Simulation summary

We ran r2SCAN+D3(BJ)-ATM on a (0 1 0)-oriented ordered K0.5Na0.5TlO surface (Cm, No. 8) (5.3 Å thick film) and found that its surface energy γ is 0.51 J m-2. When the Zn_Ga defect (site 2 of 8) in ordered GaP0.125As0.875 (Cm, No. 8) (1-in-16 replacement) is calculated with HSE06, the substitutional energy is 1.03 eV. When Fe substituting for Al (site 3 of 6) in RuCu3Al6 (P3m1) (1 in 24) is calculated with r2SCAN, the substitutional energy is 1.54 eV. When RbLiZnO2 (C2/m, No. 12) is calculated with HSE06, the theoretical energy band gap is 3.81 eV. We ran r2SCAN on Au substituting for Mg in MgRh4Zn2In (P4/mmm) (1 in 4) and found that its density of states within about 0.4 eV of the Fermi energy is 0.496 states/eV per atom. When CsK2CdF5 (Immm) is calculated with r2SCAN, the cell length a is 4.376 Å, the unit-cell parameter b is 6.415 Å, the lattice constant c is 12.51 Å, the ρ is 3.956 g cm⁻³, the mean nearest-neighbour distance is 2.410 Å and the mean interatomic distance between potassium and its 7 nearest neighbouring atoms is 2.740 Å. We ran OFR2 on the V_Mg^× defect (site 3 of 4) in Mg3Y2 (P4/mmm, No. 123) (40-site supercell) and found that its density of states within about 0.4 eV of the Fermi energy is 0.885 states/eV per atom. We ran LDA on the I_Br defect in AuSe6Br2 (P-1, No. 2) (1-in-6 replacement) (remark: doubtful: the average over energy may be far from the value at the Fermi level itself, and can even change the other way) and found that its density of states within about 0.4 eV of the Fermi energy is 0.323 states/eV per atom. When Ca3Pd2Ga3Ge (P-62m, No. 189) is calculated with HSE12 (remark: doubtful), the density of states within about 0.2 eV of the Fermi energy is 0.266 states/eV per atom. When the (110) surface of Ba2Ta2O7 (C2/m) (6.2 Å film) is calculated with r2SCAN, the theoretical energy band gap is 4.38 eV. When Pt8Ag (P-31m) is calculated with HSE06, the density of states within about 0.2 eV of the Fermi energy is 1.002 states/eV per atom. We ran r2SCAN on the V_Au^× defect in ZrCo4Au (F-43m, No. 216) (24-site supercell) and found that its average nearest-neighbor outward relaxation at the defect site is -0.008 Å and its max. displacement of host atoms is 0.039 Å. When a (1 0 0)-oriented Sc2ZrO surface (Cmmm, No. 65) (7.2 Å thick film) is calculated with r2SCAN, the E_vac − E_F is 3.64 eV. When LuSc3C3 (Cc, No. 9) is calculated with HSE06, the directional harmonic mean hole mass ⟨1/m_h*⟩⁻¹ is 0.209 mₑ, the Voigt–Reuss–Hill shear modulus is 64.95 GPa, the VRH Young's modulus is 163.6 GPa, the energy of mixing ΔE_mix (reference states: Sc4C3 and Lu4C3, both in space group I-43d) is 14.36 meV per atom, the Poisson's ratio (Voigt–Reuss–Hill average) is 0.260 and the polycrystalline longitudinal elastic wave velocity v_l is 5.837 km s⁻¹. We ran vdW-DF2 on Pt3ZnPbSb (Amm2, No. 38) and found that its density of states within about 0.4 eV of the Fermi energy is 0.443 states/eV per atom. We ran r2SCAN on Li substituting for Ga (next to 8 Ga and 1 Ge) in Ga8Ge (C2/m) (1 in 24) (remark: doubtful) and found that its substitutional energy is -0.75 eV. When a (1 1 0)-oriented Ag3CuAl3 surface (I4mm, No. 107) (10.5 Å thick film) is calculated with r2SCAN, the density of states within about 0.2 eV of the Fermi energy is 0.243 states/eV per atom. We ran HSE06 on a (1 0 0)-oriented baddeleyite-type TaNO surface (4.9 Å thick film) and found that its surface energy γ is 1.22 J m-2. We ran r2SCAN on the V_O^× defect (site 3 of 3) in Li5NbO5 (C2/c, No. 15) (44-site supercell) and found that its average nearest-neighbor outward relaxation at the defect site is 0.130 Å and its max. displacement of host atoms is 0.365 Å. We ran LDA on the Te_Se defect (2-fold site) in a sheet of WSnS2Se2 (doped with 25% tellurium) (remark: doubtful) and found that its E_vac − E_F is 5.84 eV. We ran r2SCAN on Cu substituting for Zn in Rb4CdZnSn2 (C2/m) (1 in 4) and found that its cell length a is 8.565 Å, its unit-cell parameter b is 11.33 Å, its lattice constant c is 6.698 Å, its average distance from the dopant site to its 2 nearest neighbors is 2.547 Å and its per-atom volume change ΔV/V_0 is -0.481 %. When the Ga_Hg defect in ordered Mg0.25Hg0.25Zn0.5Te (I-4, No. 82) (1-in-4 replacement) is calculated with r2SCAN+D3(BJ) (remark: doubtful), the cell spin magnetic moment is 0.500 μ_B and the largest local magnetic moment (spin contribution) is 0.135 μ_B. When Mn3Ir (Pm-3m, No. 221) is calculated with HSE06 (remark: doubtful: it includes the strain energy of another functional's geometry), the formation energy is 0.70 eV/atom. We ran HSE06 on a (1 0 0)-oriented TaSn2 surface (Fddd, No. 70) (7.0 Å thick film) (remark: doubtful: it includes the strain energy of another functional's geometry) and found that its surface energy γ is 1.52 J m-2.